Calculated properties

DFT (PBEsol) predicts that Al1 Ni1 Sn1 [I4mm] has a D(E) averaged from about 0.2 eV below to about 0.2 eV above E<sub>F</sub> of 0.529 states/eV per atom and an average band velocity magnitude at E<sub>F</sub> of 7.407 10⁵ m/s.